Q: What does HSE06 at r2SCAN's lattice give for the $\mathrm{Be_{Ga}}$–$\mathrm{v_{N}}$ center in α-GaN (charge +2, Cs symmetry, local vibrational mode: the 2nd highest of 5)?
A: The vibrational frequency in the harmonic approximation is 798 cm⁻¹.

Q: What does PBEsol ΔSCF on r2SCAN geometries give for the $\mathrm{N_{O}}$–$\mathrm{Ta_{Zr}}$ center in baddeleyite (ZrO$_{2}$) (charge 0, on the O site with 4 Zr at 2.15 to 2.27 Å, atom: O with 1 Ta at 1.98 Å and 2 Zr at 2.14 to 2.21 Å, 2.0 Å from the defect) (remark: such values missed their lab check)?
A: The O 1s core-level shift relative to the same site in the perfect crystal is 0.25 eV and the ΔE$_{B}$(O 1s) relative to the perfect-crystal O site average is 0.02 eV.